First-principles data

single Mg-for-Nb substitution 4.1 Å under the terminating Si plane of NbSi2(10-12) by RPBE on rescaled rev-vdW-DF2 geometries (remark: the same calculation in rev-vdW-DF2 missed its lab check on pure metals) => substitution energy E_sub (Mg on the Nb site, elemental solid reference states) 2.87 eV
C vacancy near the interface of SiO2 on 4H-SiC(11-20), in 4H-SiC, d = 3.8 Å from interface 1, site CN = 4 (Si) by HSE06 hybrid DFT (remark: one site in one model; this method missed its lab check; includes rebonding) => configuration coordinate displacement ΔQ for the 0/-2 transition 5.6 amu^½ Å
HfCp(NMe2)3 adsorbed on bare bixbyite Y2O3(111), undissociated, 0.52 molecules/nm² by r2SCAN+rVV10 (remark: not checked against measurements) => E_ads (negative for stable adsorption) -2.87 eV
gaseous c-C3F6O, name: hexafluoropropylene oxide by PBE0-D3(BJ)//ωB97X-D3(BJ) => vertical ionization potential 12.52 eV